Simulation summary

When Lu2HfO5 in C2/c is calculated with HSE06 hybrid DFT, the mean Hf-site bond distance (CN = 6) is 2.099 Å.
When Mg2Hf2GeO8 in C2 is calculated with r2SCAN meta-GGA, the mean Hf-site bond distance (CN = 6) is 2.085 Å.
When MgHfF6 in Fm-3m is calculated with r2SCAN meta-GGA (remark: doubtful: two programs disagree under PBEsol), the mean Hf-site bond distance (CN = 6) is 1.999 Å.
We ran r2SCAN meta-GGA on MgHfSiO5 in Cc and found that its mean Hf-site bond distance (CN = 6) is 2.078 Å.
When HfSnS3Se in Pm is calculated with r2SCAN+D3(BJ), the mean Hf-site bond distance (CN = 6) is 2.580 Å.
When ordered Sn0.5Si0.5HfO4 in C2/m is calculated with r2SCAN meta-GGA, the mean Hf-site bond distance (CN = 6) is 2.072 Å.
When Hf2TiTe6 in C2/m is calculated with r2SCAN+rVV10, the mean Hf-site bond distance (CN = 6) is 2.868 Å.